When indium gallium aluminum arsenide (InGa3Al2As6) (P3m1, no. 156) (biaxial ε∥ = -1%, (11-20) plane) is calculated with DFT (PBEsol) (remark: doubtful: the gap is so narrow that the bands may be inverted), the hole mass (harmonic mean over directions) is 0.144 m_e. We ran DFT (LDA) on titanium gallium chloride (TiGaCl6) (R3, no. 146) (remark: doubtful: the gap is so narrow that the bands may be inverted) and found that its hole mass (harmonic mean over directions) is 2.264 m_e. When ceria (CeO2) (biaxial ε∥ = +1%, (111) plane) is calculated with DFT (LDA) (remark: doubtful), the hole mass (harmonic mean over directions) is 1.355 m_e. When 2H-WSSe (P63mc, no. 186) ((0001) biaxial strain, ε∥ = +2%, ε⊥ = 0) is calculated with DFT (LDA), the hole mass (harmonic mean over directions) is 0.548 m_e. When sodium tantalum niobium oxide (Na2TaNbO6) (Pmm2, no. 25) is calculated with SCAN (remark: doubtful), the hole mass (harmonic mean over directions) is 1.588 m_e. When lead aluminum hafnium oxide (PbAl2HfO6) (P4/mmm, no. 123) is calculated with DFT (LDA) (remark: doubtful), the hole mass (harmonic mean over directions) is 0.443 m_e. When La2TaSbO8 (Cm) (-1% biaxial strain in the (010) plane) is calculated with DFT (r2SCAN) (remark: doubtful), the hole mass (harmonic mean over directions) is 2.613 m_e. When hafnium zirconium selenide (Hf4ZrSe10) (P-3m1, no. 164) ((0001) biaxial strain, ε∥ = +2.4%, ε⊥ = 0) is calculated with PBE+D3(BJ), the hole mass (harmonic mean over directions) is 0.442 m_e, the energy relative to the unstrained cell is 11.75 meV/atom and the mean in-plane stress, positive in tension is 3.133 GPa. We ran DFT (r2SCAN) on La2ScAlO6 (R-3) (remark: doubtful) and found that its hole mass (harmonic mean over directions) is 1.043 m_e. We ran DFT (r2SCAN) on strontium scandium titanium oxide (SrSc2TiO6) (R32, no. 155) (remark: doubtful) and found that its hole mass (harmonic mean over directions) is 1.654 m_e. We ran PBE+D3(BJ) on Sb4Se3Te3 (Pmn21, no. 31) (biaxial ε∥ = +1%, (010) plane) and found that its hole mass (harmonic mean over directions) is 0.721 m_e, its energy relative to the unstrained cell is 1.275 meV/atom and its mean in-plane stress, positive in tension is 0.724 GPa. When Li2N2S3O3 (C2, no. 5) is calculated with DFT (r2SCAN) (remark: doubtful), the hole mass (harmonic mean over directions) is 1.862 m_e.